Calculated properties

HSE06 at r2SCAN's lattice gives B on Ga's site next to a vacancy of Ga in zinc-blende GaAs (F-43m) (charge -3, Cs symmetry) a mean distance from B to 4 As neighbours (for the defect's B, 64-site cell, one k-point) of 2.167 Å.